DFT results

1. O<sub>2</sub>Si (P3<sub>1</sub>21), α-quartz structure, in shear on (01-11) along [-12-1-3], other stresses relaxed: r2SCAN (remark: the indices depend on the axes' setting, which may be turned 180° about c from the usual one) strain along the plane normal under 42% shear -5.3 %, strain along the plane normal under 43% shear -5.6 %, strain along the plane normal under 43.8% shear -5.8 %, strain along the plane normal under 44.6% shear -6.1 %, strain along the plane normal under 45.5% shear -2.3 %
2. Si3Ge (P-4m2) with Sb on 6.25% of the Ge sites (7.5×10²⁰ cm⁻³), ordered alloy, periodic array of neutral dopants, at the undoped r2SCAN lattice, no spin-orbit coupling: r2SCAN (remark: the same calculation in HSE06 missed its lab check; the sampled k-points may miss some valleys) optical effective mass of the undoped host with the same number of electrons added in a jellium background 0.444 m0, unscreened plasma energy E<sub>p</sub> of the undoped host with an equal conduction-electron density on a uniform positive background 1.53 eV
3. CuPd (Pm-3m), anti-phase boundary on the (110) plane, with a shift of 1/2[1-11], after sliding sideways from the ideal structure: RPBE on r2SCAN geometries (remark: the same calculation in r2SCAN missed its lab check) fault energy per unit area 129 mJ/m²
4. monoclinic Ga<sub>2</sub>O<sub>3</sub>, Be dopant on a Ga site, in its lowest form at each charge: r2SCAN (remark: the supercell may bias an open shell's anisotropy; not checked against measurements) algebraically smallest eigenvalue of P<sub>ij</sub>, the elastic dipole tensor, in the 0 charge state (positive if the crystal expands) -9.5 eV, intermediate principal elastic dipole component, charge 0 (sign convention: positive = expansive) -7.9 eV, P<sub>1</sub> in the 0 charge state (elastic dipole principal values ordered P<sub>1</sub> ≥ P<sub>2</sub> ≥ P<sub>3</sub>, positive for dilatation of the crystal) -6.5 eV
5. the reaction MoNI3* → MoI3* + N* on Mo/N-terminated β-Mo2N(001): optB88-vdW//rev-vdW-DF2 (remark: this method puts whole depositions too far uphill; the program warned about an electronic state) reaction energy E<sub>rxn</sub>, non-interacting separate adsorbates 0.58 eV
6. clean NiSi(010) surface (indexed in Pnma with b as the shortest axis), Cl atom (bonded to Si of the surface) of reacted SiMeCl3 (split into CH3Cl2Si (on Ni and Si) and Cl (on Si)), coverage 0.89 per nm²: r2SCAN ΔSCF on r2SCAN+rVV10 geometries (remark: its lab check passed, but had no case like this; the thin slab distorts; the surface is metastable, as it has a lower form; other products may be lower) Fermi-referenced Cl 2p3/2 XPS binding energy calibrated to a single measured peak 198.74 eV
7. MgO, Bi dopant on a Mg site, charge +1, no free-carrier scattering: r2SCAN + T-matrix and Boltzmann transport (remark: this method missed its lab check on dopants that give free carriers; the defect's scattering is probably a little low) critical defect concentration for a 10% drop in κ<sub>L</sub> at 300 K 1.2e+19 cm^-3, critical defect concentration for a 50% drop in κ<sub>L</sub> at 300 K 1.7e+20 cm^-3
8. HCHO adsorbed on amorphous Al2O3 with 7.2 OH per nm², coverage 0.90 per nm², intact: rev-vdW-DF2//r2SCAN+rVV10 (remark: not checked against measurements; one small patch, and a learned potential made the glass; the surface is metastable, as it has a lower form; at best metastable, as a reacted form is lower in r2SCAN+rVV10) electronic adsorption energy ΔE<sub>ads</sub>, exothermic negative -0.81 eV